Calculated properties

Y3ScAs3S (Amm2, orthorhombic) by HSE06 => volume 22.7 Å³/atom
Sn7C (Pm) by HSE06 => calculated band gap 0.00 eV
intermetallic Mo2RuAl9 (P312, trigonal) by PBEsol => density of states within about 0.4 eV of the Fermi level 0.398 states/eV per atom, shear modulus (Hill average) 81.78 GPa, Young's modulus (Hill average) 206.0 GPa, elastic constant C11 237.1 GPa, elastic constant C12 96.24 GPa, elastic constant C13 89.81 GPa
Zr3Te (zirconium telluride) (P4/mmm, tetragonal) by r2SCAN+rVV10 (remark: doubtful) => mean Fermi velocity 3.213 10⁵ m/s
MgZrRuAu (P4mm) by HSE06 (remark: doubtful: it includes the strain energy of another functional's geometry) => energy of formation -0.56 eV/atom
BaLaGa2Ge2 (barium lanthanum gallium germanide) (P-3m1, trigonal) by SCAN+rVV10 (remark: doubtful: it includes the strain energy of another functional's geometry) => energy of formation -0.74 eV/atom
Cs2Ni2CoS4 (cesium nickel cobalt sulfide) (Fmmm, orthorhombic) by r2SCAN0 => volume 24.6 Å³/atom
W2IrRu (P4/mmm) by PET-OMAD-S (machine-learned potential) => bulk modulus 323 GPa
KLi2Sb (potassium lithium antimonide) (Fm-3m, cubic) by HSE06 => bulk modulus 27 GPa
Co3Si (cobalt silicide) (Pm-3m, cubic), (111)-plane biaxial strain: +1.5% by PBEsol => lowest optical phonon at the zone centre (negative if imaginary) 182.7 cm⁻¹
Hg2SnGeP4 (I-4, tetragonal) by N12 => volume 23.4 Å³/atom
intermetallic Ca3MgCdAl (I4/mmm, tetragonal) by PBEsol => energy of formation -0.22 eV/atom
HfZrPtSe6 (hafnium zirconium platinum selenide) (P3m1, trigonal), (0001)-plane biaxial strain: -0.5% by HSE06 => calculated smallest direct gap 1.482 eV
Cu5Sb (copper antimonide) (C2/m, monoclinic) by PBEsol => density 9.260 g/cm³, mean distance to the nearest neighbour 2.568 Å, lattice constant a 4.520 Å, lattice constant b 8.207 Å, lattice constant c 4.432 Å, β of the conventional cell 106.5 °; vs observed: Cu5Sb (horsfordite): density 8.81 g/cm³
ZrTi3S7Se (P3m1), on the lattice of ZrSn3S7Se by rVV10 => lowest optical phonon at the zone centre (negative if imaginary) -123.8 cm⁻¹
SiP (C2/m, monoclinic), -1.5% axial strain in the [010] direction by r2SCAN+D4 => energy relative to the unstrained cell 2.462 meV/atom, uniaxial stress, positive in tension -2.563 GPa
HgIn4As4Te (R3m) by SevenNet-l3i5+D3(BJ) (machine-learned potential) => volume 29.8 Å³/atom
CdHg5S2Se4 (P1, triclinic) by HISS+SOC => calculated smallest direct gap 0.535 eV
Be2Hg2ZnS5 (beryllium mercury zinc sulfide) (I-4m2, tetragonal) by PBEsol => volume 19.1 Å³/atom
intermetallic LiHfPdIn (F-43m, cubic) by PBEsol => volume 16.7 Å³/atom
CsCuF5 (cesium copper fluoride) (Immm, orthorhombic) by vdW-DF => density of states within about 0.2 eV of the Fermi level 0.510 states/eV per atom
In2Ga3As4P (Cm, monoclinic) by PBEsol => bulk modulus 65 GPa
intermetallic Nb2Pd (Fmmm, orthorhombic), (100)-plane biaxial strain: +1% by PBEsol (remark: without LO-TO splitting) => top optical phonon 224 cm-1
TaNbCN (Pmm2, orthorhombic) by r2SCAN => density 11.17 g/cm³, mean distance to the nearest neighbour 2.228 Å, lattice constant a 2.865 Å, lattice constant b 2.996 Å, lattice constant c 5.194 Å, mean distance from the Nb site to its 6 nearest neighbours 2.263 Å
intermetallic Co2PdPtNi8 (C2/m, monoclinic) by rVV10 (remark: doubtful: it includes the strain energy of another functional's geometry) => energy of formation 0.03 eV/atom
Ba4PC (P2/m) by HSE06 (remark: doubtful: it includes the strain energy of another functional's geometry) => energy of formation -0.17 eV/atom
In2Al5As4Sb3 (R3m, rhombohedral) by N12 (remark: without LO-TO splitting) => top optical phonon 376 cm-1
GaAl2N3 (P3m1), -1% biaxial strain in the (0001) plane by r2SCAN => strain normal to the (0001) plane 0.382 %
Rh2CuAl (P4/mmm) by r2SCAN+rVV10 => volume 12.8 Å³/atom
intermetallic Ti6PdIn (Pm-3, cubic) by PBEsol => Poisson's ratio (Hill average) 0.325, longitudinal speed of sound in a polycrystal 5.604 km/s, transverse speed of sound in a polycrystal 2.854 km/s, elastic Debye temperature 374.7 K
Mg2CdZnSe2S2 (Amm2) by r2SCAN+D3(BJ)-ATM => hole mass (harmonic mean over directions) 0.491 m_e
YSc2InN4 (P-42m) by r2SCAN => calculated band gap 2.06 eV